We ran HSE06 hybrid DFT on Be₆SiC₄ (No. 115) and found that its calculated minimum direct energy gap is 1.79 eV. We ran HSE06 hybrid DFT on SrHgSb2O7 (P4122) and found that its calculated minimum direct energy gap is 2.21 eV, its ρ_calc is 7.42 g/cm3 and its energy relative to the most stable decomposition products is 21 meV/atom. We ran HSE06 hybrid DFT on CdAuS₂ (No. 2) and found that its calculated minimum direct energy gap is 1.46 eV. We ran r2SCAN+U+rVV10 on CrVF₈ (No. 2) and found that its calculated minimum direct energy gap is 1.67 eV.